First-principles data

Formula & Case & Theory & d_min(B–Ru), adsorbate B to surface Ru [angstrom] & d_min(H–Ru), adsorbate H to surface Ru [angstrom] & Longest intra-adsorbate B-H bond length [angstrom] \\
\hline
BH₃ on F/Ru(0001) at an F precoverage of 11.8 atoms/nm² & lateral cell area: 1.02 nm² & rev-vdW-DF2 & 2.17 & 1.86 & 1.30 \\